| Crystal | Space group | Theory | Remark | Mixing enthalpy with respect to R-3m In3Se and R-3m Y3Se [meV atom⁻¹] |
|---|---|---|---|---|
| In2Y7Se3 | #12 | BLYP | doubtful: it includes the strain energy of another functional's geometry | -276.9 |